DFT results

According to r2SCAN on HSE06 geometries, a Zn-on-Sn substitution (Zn(Sn)) in rutile SnO2 (P42/mnm) (charge 0, spin 1, about C2v symmetry, nucleus: Sn with 6 O at 2.01 to 2.08 Å, 4.71 Å from the atom with the most spin, mean of 2 alike) (remark: a lower, rearranged state exists; the isotropic part lacks core polarization) has a Fermi contact term of the ¹¹⁹Sn hyperfine interaction of 11.0 MHz and a ¹¹⁹Sn dipolar hyperfine coupling T (A∥ = a_iso + 2T) of 0.18 MHz.